Calculated properties

Calculations on CuAuO2 (#166) with SCAN yield a calculated band gap of 0.00 eV.

With MACE-MPA-0 (machine-learned potential), we obtain for SrPbRu2O6 (Amm2) a lowest optical phonon at the zone centre (negative if imaginary) of 45.56 cm⁻¹.

Calculations on stishovite (silica) with DFT (PBEsol) yield a formation energy of -2.82 eV per atom. Measurements on it find a formation enthalpy of -874.4 kJ/mol (stishovite, 298 K).

With DFT (PBE), we obtain for Er3Ho9Mn2Bi4 (#6) a lattice constant a of 8.273 Å, a lattice constant b of 4.257 Å, a lattice constant c of 14.32 Å and a β of the conventional cell of 90.00 °.